TaTiO3N in P21, (100) face
functional: DFT-r2SCAN
γ_surf: 1.46 J/m²

BiSnCs in P63mc, (10-10) face
functional: DFT-r2SCAN
γ_surf: 0.30 J/m²

IrRhO4 in P-421m, (211) face
functional: DFT-r2SCAN
γ_surf: 2.00 J/m²

Li2Mg12ScAlO16 in R-3m, (10-17) surface
functional: DFT-r2SCAN
remark: may be polar
γ_surf: 1.70 J/m²

cobalt digermanide in Cmce, (111) face, non-spin-polarized
functional: DFT-r2SCAN
γ_surf: 1.19 J/m²

L12 GaPt3, (111) face
functional: DFT-r2SCAN
γ_surf: 1.61 J/m²

Rh2Ge in Fm-3m, (331) face
functional: DFT-r2SCAN
γ_surf: 1.78 J/m²

LiLaMg2 in P42/mmc, (101) surface
functional: DFT-r2SCAN
γ_surf: 0.90 J/m²

AsTeSe4 in C2/m, (201) face
functional: r2SCAN+D4
remark: perhaps lowered by a distortion
γ_surf: 0.22 J/m²

TiVC2 in Fd-3m, (100) surface
functional: DFT-r2SCAN
γ_surf: 1.53 J/m²

NbTlI3Br2Cl in P1, (021) face
functional: r2SCAN+rVV10
γ_surf: 0.18 J/m²

AuAgPd in Cmmm, (111) face
functional: DFT-r2SCAN
γ_surf: 1.29 J/m²